First-principles data

MnCuNaTe2 [P3m1, #156] was studied in BEEF-vdW, where its enthalpy of formation equals -0.40 eV per atom.
TiCu2 [P6/mmm] was studied in HSE06, where its N(E) within ~0.4 eV of E_F equals 0.502 states/eV per atom.